Calculated properties

We ran WC on cubic TaFe4Au (space group F-43m) and found that its net magnetic moment μ is 1.0 μB per atom.

We ran r2SCAN+SOC on cubic CrCu3 (space group Pm-3m) (remark: not the ground state) and found that its net magnetic moment μ is 1.1 μB per atom.

We ran r2SCAN meta-GGA on tetragonal MnPt3Ni12 (space group P4/mmm) and found that its net magnetic moment μ is 0.9 μB per atom.

When orthorhombic manganese tetraboride (MnB4) (space group Pnnm) (uniaxial strain ε = +0.75% along [100]) is calculated with AM05, the net magnetic moment μ is 0.1 μB per atom.

We ran WC on tetragonal Ba2MnZn2As2O2 (space group I4/mmm) (antiferromagnetic order between adjacent (001) planes) and found that its net magnetic moment μ is 0.0 μB per atom.

When ZnCo2Cr2O8 (space group P21) is calculated with PBE+U, the net magnetic moment μ is 0.6 μB per atom.

We ran rVV10+U on rhombohedral Gd2Rh3Al (space group R-3m) (P = 7.5 GPa) and found that its net magnetic moment μ is 2.4 μB per atom.

We ran N12 on LiCa2RuO6 (space group I4/m) and found that its net magnetic moment μ is 0.1 μB per atom.

When trigonal FeMnCo2Pt8 (space group P-31m) is calculated with DFT (PBEsol), the net magnetic moment μ is 1.1 μB per atom.

When hexagonal Hf3Pt2FeAl3 (space group P-62m) is calculated with r2SCAN meta-GGA, the net magnetic moment μ is 0.1 μB per atom.

We ran r2SCAN meta-GGA on monoclinic CrNi2Te4 (space group C2/m) and found that its net magnetic moment μ is 0.3 μB per atom.

We ran DFT (PBEsol) on monoclinic iron(III) niobate (space group P2/c) (+1% equibiaxial strain in (001)) and found that its net magnetic moment μ is 0.8 μB per atom.